- a-Si42S58: r2SCAN+rVV10 (remark: a learned potential made the glass; its conductivities tend to be high) Cahill-Pohl minimum thermal conductivity at 300 K 0.46 W/m·K, high-T Cahill-Watson-Pohl minimum thermal conductivity 0.48 W/m·K, longitudinal elastic wave speed 3.67 km s⁻¹, transverse sound velocity 2.13 km s⁻¹
- a-Hf33.33O66.67, Yb replacing Hf: HSE06 (remark: this method missed its lab check; a learned potential made the glass; often inside a band) standard deviation over sites of the vertical charge transition level above the VBM, charge -1 to -2 0.27 eV